Calculated properties

TASK predicts that a Si vacancy near the interface of nitrided SiO2 on the polar faces of 4H-SiC (6.4 Å into the 4H-SiC from interface 2, the C face, (000-1), of 4H-SiC against nitrided SiO2, at a site bonded to 4 C) (remark: one site in one model; the same calculation in HSE06 missed its lab check) has an ε(-1/-2) − E_VBM, 4H-SiC of 1.92 eV, an ε(-2/-3) − E_VBM, 4H-SiC of 2.35 eV and an ε(-3/-4) − E_VBM, 4H-SiC of 2.84 eV.